formula & space group & case & theory & remark & result \\
\hline
O-vacancy defect near the interface of an amorphous La2O3 film on amorphous HfO2 & - & 0.5 Å into the amorphous HfO2 from interface 1, total charge +1, reaction: H in the O vacancy → the vacancy + H on a nearby anion & HISS & one path at one site in one model; not checked against measurements & reaction energy ΔEr (EFS − EIS) 2.80 eV \\
Ir(CH2CHCH2)3(ads) → Ir(CH2CHCH2)2(CH2CHCH)(ads) + H(ads) on Ir(111) at an O precoverage of 7.4 nm⁻² & - & 1.61 nm² cell & rev-vdW-DF2 & this method missed its lab check on clean surfaces' barriers; the barrier may be too low, as DFT didn't follow the whole path; the clean surface was searched harder than the layer; it binds differently on the clean surface & transition-state energy relative to that on the clean surface, both referenced to the gas phase 0.73 eV \\
3C-silicon carbide & - & silicon-on-carbon antisite defect, net spin 1 μB at charge +1 and 0 μB at charge 0 & DD-r2SCAN & the carrier changes its orbital on the way; such barriers missed their lab check, and real ones can be far lower & classical barrier to electron trapping by the defect in charge state +1, from configuration-coordinate curves 1.60 eV; nonradiative electron capture barrier in the Marcus approximation, charge state +1 before capture 2.34 eV; Marcus hole-capture barrier, q = 0 0.01 eV \\
monoclinic ZrO2 & P21/c & Ga on Zr's site next to N on O's site, charge +1, spin 1/2, on the O site with 3 Zr at a mean 2.09 Å, about C1 symmetry, nucleus: N with 1 O at 1.38 Å, 1 Ga at 1.93 Å and 2 Zr at 2.23 to 2.95 Å, part of the defect and with the most spin & DD-PBE0 on HSE06 geometries & this charge is never the stable one & isotropic hyperfine parameter A_iso of ¹⁴N 32.0 MHz; dipolar hyperfine coupling T of ¹⁴N (A∥ = A_iso + 2T) 40.7 MHz; quadrupolar coupling constant CQ for nitrogen-14 -5.63 MHz; N↑ − N↓ in the atom's Voronoi cell 0.776 electrons \\
amorphous In-Ga-Zn-O (In:Ga:Zn = 1:3:6) & - & Zn atom (bonded to 4 O at 1.95 to 2.05 Å), defect-free, quenched sample 7 & HSE06 on r2SCAN geometries & such values missed their lab check; a learned potential made the glass & electric quadrupole interaction constant C_Q(⁶⁷Zn) 19.1 MHz \\
amorphous In-Zn oxide (In:Zn = 5:1) & - & In atom (bonded to 5 O; 3.87 Å from the defect) at interstitial H (charge -1; as H on metal; nearest metals In at 1.8 Å, In at 1.9 Å, In at 2.1 Å, Zn at 3.1 Å and In at 3.4 Å) & r2SCAN meta-GGA & such values missed their lab check, which had only other elements; a learned potential made the glass; the structure isn't a minimum in HSE06; usually not the lowest form at this charge & C_Q(¹¹⁵In) 315 MHz; electric-field-gradient (EFG) asymmetry η 0.23 \\
the reaction RhF6* → RhF5* + F* on Rh(111) precovered with 23.8 B per nm² & - & 1.01 nm² cell & RPBE//rev-vdW-DF2 & the layer has a lower arrangement that the search missed; the surface itself rearranges; counts from the reactant's rearranged layer; the top lies below the separated reactants or products & transition-state energy referenced to the vapor-phase reactant -6.61 eV \\
amorphous In-Ga-Zn-O (In:Ga:Zn = 2:1:1) & - & In atom (bonded to 5 O; to 6 O without the defect; 2.62 Å from the defect) at an O vacancy (charge 0; the missing O was bonded to 1 In and 2 Ga; nearest metals Ga at 1.1 Å, Ga at 1.7 Å, In at 2.6 Å, In at 3.0 Å and Zn at 3.3 Å) & LAK on r2SCAN geometries & such values missed their lab check, which had only other elements; a learned potential made the glass & C_Q(¹¹⁵In) -275 MHz \\
monoclinic HfO2 & P21/c & Br on O's site, charge +2, spin 1/2, on the O site with 3 Hf at a mean 2.08 Å, about C1 symmetry & PBEsol on HSE06 geometries & this charge is never the stable one & total spin population on the Br atoms 0.29 electrons; total spin population on the Hf atoms 0.01 electrons; total spin population on the O atoms 0.70 electrons \\
MgAl2O4 spinel & Fd-3m & Nb on Mg's site & HSE06 hybrid DFT & a further charge may be stable & maximum stable charge state 3 e \\
interstitial H in the coincidence interface of NiSi2(111), terminated by Si, with TiN(111), terminated by N & - & one solute atom per 0.88 nm², matched at 7:12 surface cells, rotated by 10.9°, TiN strained by -2.8% and -2.8% & RPBE & the same calculation in r2SCAN missed its lab check; an idealized interface, with no sites tried inside the TiN; the conductor would break within itself first; the fracture surfaces are metastable & Rice-Wang change in cleavage work per impurity atom (negative when embrittling), impurity left on the NiSi2 side of the cleaved interface -0.71 eV \\
rutile titania & - & rhenium incorporated on the titanium sublattice, net spin 1 μB at charge +2 and 2 μB at charge +1, in a metastable form at charge +1 & HISS & depends on the cell's size; this method missed its lab check & ε(+2/+1) − Ev 2.48 eV; Ec − ε(+2/+1) 1.67 eV \\
amorphous Ga-Zn oxide (Ga:Zn = 1:5) & - & Zn atom (bonded to 5 O; 3.39 Å from the defect) at interstitial H (charge -1; as H on metal; nearest metals Zn at 1.6 Å, Zn at 1.8 Å, Zn at 3.0 Å, Zn at 3.0 Å and Zn at 3.2 Å) & HSE06 on r2SCAN geometries & such values missed their lab check; a learned potential made the glass; usually not the lowest form at this charge & electric quadrupole interaction constant C_Q(⁶⁷Zn) 18.2 MHz \\
product complex for the gas-phase ligand-exchange reaction InCl3 + SiF4 → InCl2F + SiClF3 & - & singlet & ωB97X-D3(BJ) & - & Si–Cl distance (bond formed in the reaction) 1.98 Å; Mayer bond order of the Si–Cl bond formed in the reaction 1.33 \\
the reaction N2* → 2 N* on Pt(111) & - & - & RPBE//rev-vdW-DF2 & not checked against measurements & ΔE_rxn (species adsorbed separately) 1.13 eV \\
gaseous 4-CF3C6H4NH2 & - & name: 4-(trifluoromethyl)aniline & G0W0@ωB97X-D3(BJ)//ωB97X-D3(BJ) & - & ionisation energy of occupied level 1, counted from the highest, degenerate levels grouped 8.4 eV; ionisation energy of occupied level 2, counted from the highest, degenerate levels grouped 9.6 eV; ionisation energy of occupied level 3, counted from the highest, degenerate levels grouped 11.6 eV; ionisation energy of occupied level 4, counted from the highest, degenerate levels grouped 12.6 eV; ionisation energy of occupied level 5, counted from the highest, degenerate levels grouped 13.0 eV; ionisation energy of occupied level 6, counted from the highest, degenerate levels grouped 13.7 eV \\
[La(C2H3O2)(H2O)8]²⁺ + C2H3O2⁻ = [La(C2H3O2)2(H2O)5]⁺ + 3 H2O (aqueous) & - & ligand, in any protonation state: acetate & r2SCAN-D4/SMD//B3LYP-D4 with 12 explicit outer waters & the same calculation in ωB97M-V/SMD missed its lab check; the method's mean absolute error on like measurements is 2.9 log units & base-10 logarithm of the binding constant K at 25 °C 2.8 \\
the gas-phase protolysis NiCl2 + (CH3)2NNH2 → Ni(CH3N(CH3)NH)Cl + HCl & - & - & collision-limit rate theory on CCSD(T)//ωB97X-D3(BJ) & the same calculation in ωB97M-V missed its lab check on rates; no saddle was found, and the real rate may be far lower; a large T1 diagnostic; a ground state's spin is unsure; the pair may be trapped as a complex & log10 of an upper limit on the rate constant (cm³ molecule⁻¹ s⁻¹) at 100 °C in the high-pressure limit -13.5; log10 of an upper limit on the rate constant (cm³ molecule⁻¹ s⁻¹) at 200 °C in the high-pressure limit -12.6; log10 of an upper limit on the rate constant (cm³ molecule⁻¹ s⁻¹) at 300 °C in the high-pressure limit -12.0; log10 of an upper limit on the rate constant (cm³ molecule⁻¹ s⁻¹) at 400 °C in the high-pressure limit -11.5 \\
(2×1)-reconstructed Si0.5Ge0.5(100) surface with each dimer atom terminated by one hydrogen atom & - & etch step (*GeH)(*Si)2Si(OH) + H2O(g) → (*GeH)(*Si)Si(OH)2 + *SiH (H2O breaking the Si-Si back bond), at the Si that starts bonded to O at 1.66, Si at 2.35, Si at 2.36 and Ge at 2.47 Å, whose 2.36 Å bond breaks, 1.22 nm² cell & HSE06-D3(BJ)//r2SCAN+rVV10 & not checked against measurements; one random arrangement of the alloy & E_ads of the reactant (negative if bound) -0.48 eV; product energy relative to the separated reactants -0.31 eV \\
Al(CH2CHCH2)(N(CH3)2)2 adsorbed on Al-terminated Ni2Al3(10-11) & - & - & detailed balance with unit sticking on RPBE//rev-vdW-DF2 & the same calculation in rev-vdW-DF2 missed its lab check on binding energies & log10 of the thermal desorption rate constant k_des in s⁻¹ at 200 °C 7.0; log10 of the thermal desorption rate constant k_des in s⁻¹ at 300 °C 9.6; log10 of the thermal desorption rate constant k_des in s⁻¹ at 400 °C 11.4 \\
atomic Cl adsorbed on Co/Si-terminated CoSi(100) precovered with 1.9 (Cp) per nm² & - & 1.56 nm² cell & r2SCAN+rVV10//rev-vdW-DF2 & the same calculation in rev-vdW-DF2 missed its lab check on clean surfaces; the slab's lower magnetic state isn't used & adsorption energy ΔE_ads (exothermic negative) -3.60 eV \\
ordered Hf0.5Zr0.5O2 & Pc & missing oxygen atom adjacent to yttrium incorporated on the zirconium sublattice, polar orthorhombic phase, Hf and Zr in alternate (001) planes, charge 0, spin 1/2, on the O site with 1 Hf and 2 Zr at a mean 2.11 Å, about C1 symmetry & HSE06 hybrid DFT & - & total spin population on the Hf atoms 0.26 electrons; total spin population on the O atoms 0.35 electrons; total spin population on the Y atoms 0.20 electrons; total spin population on the Zr atoms 0.19 electrons \\
BiSbTe3 & P2/m & germanium incorporated on the antimony sublattice, an ordered alloy & HSE06 hybrid DFT & this method missed its lab check & maximum stable charge state 0.00 e; lowest stable net charge -1 e \\
rhombohedral bismuth(III) telluride & - & iron interstitial, with the pure elements as reservoirs & rev-vdW-DF2 with HSE06 band edges & a lower state may be missing; not checked against measurements & formation energy ΔEf with the Fermi level at the center of the bandgap 1.42 eV; preferred defect charge q with the electron chemical potential at mid-gap 2 e \\